First-principles data

## triclinic ordered Cs₀.₅Li₀.₅ZnBr₃ (space group P1, #1)
r²SCAN+rVV10 results
formation enthalpy: -1.40 eV per atom

## rhombohedral Ti₂AgLaO₆ (space group R32, #155)
r2SCAN results
formation enthalpy: -2.96 eV per atom